Simulation summary

r2SCAN+rVV10 gives an O atom (bonded to Cr; one of 2 alike) of gaseous dichlorodioxochromium (CrO2Cl2) (gas phase, single molecule) a bond length d(O-Cr) of 1.55 Å.